First-principles data

clean ruthenium (0001) surface, reaction [C4H9S]* + Ta(NMe2)5 → NMe2* + [C4H9S]Ta(NMe2)4 (Ta(NMe2)5 = pentakis(dimethylamido)tantalum) at a full inhibitor layer of butanethiol (bound by BuSH → C4H9S* + ½ H2; 5.7 per nm²), 1.57 nm² periodic slab, gas held at 10 Pa; transition-state theory on r2SCAN+rVV10 (remark: not checked against measurements; a surface atom is drawn up, over an unknown barrier; an inhibitor lifts off the surface, over an unknown barrier; from a constrained structure, not a true saddle; the final products' energy is unknown; with estimated vibrations); log10 of the site-normalized net reaction rate in s⁻¹ at 150 °C, with competing channels neglected: -95.7; log10 of the site-normalized net reaction rate in s⁻¹ at 250 °C, with competing channels neglected: -78.6; log10 of the site-normalized net reaction rate in s⁻¹ at 350 °C, with competing channels neglected: -67.0
amorphous Si3N4 with 4.3 NH2 and 4.3 NH per nm², reaction butanal → C4H8O* (in which the surface's Si-N bond parts), 1.16 nm² cell, gas at 10 Pa; transition-state theory on ωB97M-V//r2SCAN+rVV10 (remark: r2SCAN+rVV10 missed its lab check on sticking probabilities; its edge-sharing tetrahedra may be unusually reactive; one patch of a glass that a learned potential made; the product can fall back, so it assumes a further step that takes 1 s; the slab has a lower form); log10 of the site-normalized net reaction rate in s⁻¹ at 150 °C, with competing channels neglected: -4.5; log10 of the site-normalized net reaction rate in s⁻¹ at 250 °C, with competing channels neglected: -3.9; log10 of the site-normalized net reaction rate in s⁻¹ at 350 °C, with competing channels neglected: -3.6; log10 of the site-normalized net reaction rate in s⁻¹ at 450 °C, with competing channels neglected: -4.3
clean tungsten (110) surface, reaction HfCpCl3 → C5H4Cl3Hf* + H* (by C-H scission; HfCpCl3 = trichloro(cyclopentadienyl)hafnium) at a full inhibitor layer of aniline (bound by aniline → C6H6N* + ½ H2; 2.0 per nm²), 1.48 nm² periodic slab, gas held at 10 Pa; transition-state theory on r2SCAN+rVV10 (remark: not checked against measurements; assumes that the H is carried off; with estimated vibrations); log10 of the site-normalized net reaction rate in s⁻¹ at 150 °C, with competing channels neglected: 4.1; log10 of the site-normalized net reaction rate in s⁻¹ at 250 °C, with competing channels neglected: 4.0; log10 of the site-normalized net reaction rate in s⁻¹ at 350 °C, with competing channels neglected: 3.6
a-SiO2 (4.1 OH/nm²), reaction O-H* + CoCp2 → O-Co(C5H5)* + CpH (CoCp2 = bis(cyclopentadienyl)cobalt) at a full inhibitor layer of bis(dimethylamino)dimethylsilane (bound by SiMe2(NMe2)2 + H* → SiC4H12N* + C2H7N; 2.1 per nm²), 1.45 nm² periodic slab, gas held at 10 Pa; transition-state theory on optB88-vdW//r2SCAN+rVV10 (remark: not checked against measurements; one patch of a glass that a learned potential made; the slab has a lower form; with estimated vibrations); log10 of the site-normalized net reaction rate in s⁻¹ at 150 °C, with competing channels neglected: -20.0; log10 of the site-normalized net reaction rate in s⁻¹ at 250 °C, with competing channels neglected: -16.4; log10 of the site-normalized net reaction rate in s⁻¹ at 350 °C, with competing channels neglected: -13.9
TiN (100), bare, reaction [C5H7O2]* + HfCl4 → Cl* + [C5H7O2]HfCl3* at a full inhibitor layer of acetylacetone (enol) (bound by Hacac → C5H7O2* + ½ H2; 3.4 per nm²), less one molecule per cell,, 1.78 nm² periodic slab, gas held at 10 Pa; transition-state theory on rev-vdW-DF2//r2SCAN+rVV10 (remark: not checked against measurements; from a constrained structure, not a true saddle; in the adsorbed product the ligand only bridges to the surface; the product can fall back, so it assumes a further step that takes 1 s; the top may be a constrained point on the way into the layer; with estimated vibrations); log10 of the site-normalized net reaction rate in s⁻¹ at 150 °C, with competing channels neglected: -1.0; log10 of the site-normalized net reaction rate in s⁻¹ at 250 °C, with competing channels neglected: -3.3; log10 of the site-normalized net reaction rate in s⁻¹ at 350 °C, with competing channels neglected: -4.9
clean copper (111) surface, reaction Hf(OtBu)4 → Hf(OtBu)3* + OtBu* (Hf(OtBu)4 = tetrakis(tert-butoxo)hafnium) at a full inhibitor layer of butanethiol (bound by BuSH → C4H9S* + ½ H2; 6.1 per nm²), 1.48 nm² periodic slab, gas held at 10 Pa; transition-state theory on rev-vdW-DF2//r2SCAN+rVV10 (remark: not checked against measurements; a higher saddle may lie on the way; a product has no bond to the surface, and might desorb; a surface atom is drawn up, over an unknown barrier; an inhibitor lifts off the surface, over an unknown barrier; an unconfirmed saddle; includes a rearrangement of the surface; the inhibitors move aside, over an unknown barrier; the product can fall back, so it assumes a further step that takes 1 s; with estimated vibrations); log10 of the site-normalized net reaction rate in s⁻¹ at 150 °C, with competing channels neglected: -37.6; log10 of the site-normalized net reaction rate in s⁻¹ at 250 °C, with competing channels neglected: -33.4; log10 of the site-normalized net reaction rate in s⁻¹ at 350 °C, with competing channels neglected: -30.6
bare C54-TiSi2(001), reaction Ru(tmm)(CO)3 → Ru(tmm)(CO)2* + CO* (Ru(tmm)(CO)3 = tricarbonyl(trimethylenemethane)ruthenium) at a full inhibitor layer of aniline (bound by aniline → C6H6N* + H*; 4.5 per nm²), 1.57 nm² cell, gas at 10 Pa; transition-state theory on rev-vdW-DF2//r2SCAN+rVV10 (remark: not checked against measurements; from a constrained structure, not a true saddle; the final products' energy is unknown; the inhibitors move aside, over an unknown barrier; the slab has a lower form; with estimated vibrations); log10 of the site-normalized net reaction rate in s⁻¹ at 150 °C, with competing channels neglected: -53.4; log10 of the site-normalized net reaction rate in s⁻¹ at 250 °C, with competing channels neglected: -43.6; log10 of the site-normalized net reaction rate in s⁻¹ at 350 °C, with competing channels neglected: -37.0
a-HfO2 (6.7 OH/nm²), reaction O-H* + HfCl4 → O-HfCl3* + HCl at a full inhibitor layer of benzenethiol (bound by PhSH + OH* → C6H5S* + H2O; 4.2 per nm²), 1.19 nm² periodic slab, gas held at 10 Pa; transition-state theory on r2SCAN+rVV10 (remark: not checked against measurements; from a constrained structure, not a true saddle; one patch of a glass that a learned potential made; other bonds change too; with estimated vibrations); log10 of the site-normalized net reaction rate in s⁻¹ at 150 °C, with competing channels neglected: -17.5; log10 of the site-normalized net reaction rate in s⁻¹ at 250 °C, with competing channels neglected: -14.4; log10 of the site-normalized net reaction rate in s⁻¹ at 350 °C, with competing channels neglected: -12.2
hydroxylated monoclinic ZrO2(-111), with 4.5 bridging OH per nm², reaction Ru(tmm)(CO)3 → Ru(tmm)(CO)2* + CO (Ru(tmm)(CO)3 = tricarbonyl(trimethylenemethane)ruthenium) at a full inhibitor layer of butanethiol (bound by BuSH + OH* → C4H9S* + H2O; 3.0 per nm²), 1.33 nm² cell, gas at 10 Pa; transition-state theory on optB88-vdW//r2SCAN+rVV10 (remark: not checked against measurements; a spectator ligand has slipped on or left its metal; an unconfirmed saddle; the separated products may be too high; with estimated vibrations); log10 of the site-normalized net reaction rate in s⁻¹ at 150 °C, with competing channels neglected: -12.9; log10 of the site-normalized net reaction rate in s⁻¹ at 250 °C, with competing channels neglected: -10.3; log10 of the site-normalized net reaction rate in s⁻¹ at 350 °C, with competing channels neglected: -8.6
a-Al2O3 (7.2 OH/nm²), reaction SiH4 → SiH3* + H*, 1.11 nm² periodic slab, gas held at 10 Pa; transition-state theory on rev-vdW-DF2//r2SCAN+rVV10 (remark: this method missed its lab check on sticking probabilities; includes a surface proton's move; one patch of a glass that a learned potential made; the product can fall back, so it assumes a further step that takes 1 s; the slab has a lower form; with estimated vibrations); log10 of the site-normalized net reaction rate in s⁻¹ at 150 °C, with competing channels neglected: -17.9; log10 of the site-normalized net reaction rate in s⁻¹ at 250 °C, with competing channels neglected: -17.2; log10 of the site-normalized net reaction rate in s⁻¹ at 350 °C, with competing channels neglected: -16.6; log10 of the site-normalized net reaction rate in s⁻¹ at 450 °C, with competing channels neglected: -16.2
clean molybdenum (110) surface, reaction MoO2Cl2 → MoO2Cl* + Cl* at a full inhibitor layer of butylamine (bound by BuNH2 → C4H10N* + ½ H2; 5.9 per nm²), less one molecule per cell,, 1.54 nm² periodic slab, gas held at 10 Pa; transition-state theory on r2SCAN+rVV10 (remark: not checked against measurements; from a constrained structure, not a true saddle; the adsorbed precursor is ionized, so this holds only at about one per cell; the inhibitors move aside, over an unknown barrier; the rate leaves out the wait in a deeper state, so may be far too fast; the top may be a constrained point on the way into the layer; with estimated vibrations); log10 of the site-normalized net reaction rate in s⁻¹ at 250 °C, with competing channels neglected: -3.3; log10 of the site-normalized net reaction rate in s⁻¹ at 400 °C, with competing channels neglected: -2.6; log10 of the site-normalized net reaction rate in s⁻¹ at 550 °C, with competing channels neglected: -2.2
amorphous TiO2 with 4.1 OH per nm², reaction Si(nPr)(OMe)3 → Si(nPr)(OMe)2* + OMe* (Si(nPr)(OMe)3 = trimethoxy(propyl)silane), 1.46 nm² cell, gas at 10 Pa; transition-state theory on optB88-vdW//r2SCAN+rVV10 (remark: r2SCAN+rVV10 missed its lab check on sticking probabilities; one patch of a glass that a learned potential made; the product can fall back, so it assumes a further step that takes 1 s); log10 of the site-normalized net reaction rate in s⁻¹ at 150 °C, with competing channels neglected: 1.0; log10 of the site-normalized net reaction rate in s⁻¹ at 250 °C, with competing channels neglected: -2.0; log10 of the site-normalized net reaction rate in s⁻¹ at 350 °C, with competing channels neglected: -4.4; log10 of the site-normalized net reaction rate in s⁻¹ at 450 °C, with competing channels neglected: -6.1